{"compound": "rhodium zinc germanide Rh4Zn3Ge", "space_group": "P4/mmm, #123", "method": "DFT-r2SCAN", "electric field gradient Vzz at Rh [×10²¹ V/m²]": 2.67, "EFG asymmetry (Rh)": 0.86, "electric field gradient Vzz at Ge [×10²¹ V/m²]": 0.58, "EFG asymmetry (Ge)": 0.00, "Ge NQCC (absolute value) [MHz]": 2.73, "highest zero-field quadrupole resonance frequency of the Ge nuclei [MHz]": 0.456}